Calculated properties

| compound | functional | remark | result |
|---|---|---|---|
| one Cr atom on free-standing graphene with a single C vacancy under 2% biaxial tensile strain | rev-vdW-DF2 on r2SCAN+rVV10 geometries | the same calculation in r2SCAN+rVV10 missed its lab check | ΔE_min (ref. adatom on pristine sheet) -6.41 eV; energy at the top of the pass-through path measured from the adatom state on the pristine monolayer -3.73 eV |
| one strontium atom on an unsupported 1T-phase SnS2 monolayer with one sulfur vacancy on the upper side | rev-vdW-DF2 on r2SCAN+rVV10 geometries | the same calculation in r2SCAN+rVV10 missed its lab check; the highest hop lies on one face, not in the crossing | energy at the top of the pass-through path measured from the adatom state on the pristine monolayer 0.51 eV |